At the r2SCAN meta-GGA level, the (001) surface of K₄InBr₅ in No. 87 (13.1 Å thick) shows a surface energy of 0.12 J/m2.
At the PET-MAD-S 1.6 (machine-learned potential) level, the (110) surface of AuAg₄ in No. 87 (13.6 Å thick) shows a surface energy of 1.14 J/m2.
At the r2SCAN meta-GGA level, the (101̄1) surface of Ir₂Ni₃ in No. 166 (6.8 Å thick) shows a surface energy of 2.62 J/m2.
According to r2SCAN meta-GGA, the (112̄0) surface of YbZn₂As₂ in No. 164 (4.1 Å thick) has a surface energy of 0.74 J/m2.